Calculations on the reaction Hf-O + HBr → Hf-Br + H-O of one molecule with one Hf-O bond in amorphous HfAl2O5 (at one 2.96 Å bond picked as typical, with the attacked Hf bonded to 6 O, and the leaving O to 3 Al at angles of 74°, 77° and 136° to the bond) with PBE0-D3(BJ) on r2SCAN+rVV10 geometries (remark: a learned potential made the glass) yield a theoretical band gap Eg at Γ of the pristine host (no molecule present) of 6.62 eV. With r2SCAN+rVV10, we obtain for the reaction Ge-Se + NH3 → Ge-NH2 + H-Se of one molecule with one Ge-Se bond in glassy GeSe (attack on Ge bonded to 2 Se and 2 Ge at one representative 2.4 Å bond, leaving Se bonded to 2 Ge, 96° bond angle at that Se) (remark: a learned potential made the glass; the attacked bond doesn't fully break) a theoretical Γ-point band gap of the product supercell of 0.86 eV. Calculations on the reaction Si-O + H2O → Si-OH + H-O of one molecule with one Si-O bond in glassy TiSi₂O₆ (scission of a representative 1.61 Å bond, with 4 O around the attacked silicon and 2 Si subtending 134° at the leaving oxygen) with PBE0-D3(BJ) on r2SCAN+rVV10 geometries (remark: a learned potential made the glass; the attacked bond doesn't fully break) yield a theoretical Eg (Γ point, TS) of 5.71 eV and a theoretical Γ-point band gap of the product supercell of 5.82 eV. With PBE0-D3(BJ) on r2SCAN+rVV10 geometries, we obtain for the reaction Si-CH3 + H2S → Si-SH + CH4 of one molecule with one Si-CH3 bond in organosilica glass (SiCOH) with Si:CH3 = 3:1 (model composition Si₃₀C₁₀O₅₅H₃₀) (one bond chosen as representative, 1.84 Å long, coordination 3 O + 1 C at the attacked Si and 3 H + 1 Si at the leaving C, angles to the bond at that C 110°, 111°, 111°) (remark: the glass is a bond-switching model) a theoretical band gap Eg at Γ of the pristine host (no molecule present) of 7.95 eV, a theoretical zone-center band gap of the supercell with the intact molecule next to the reaction site of 6.59 eV and a theoretical Γ-point band gap of the product supercell of 6.89 eV.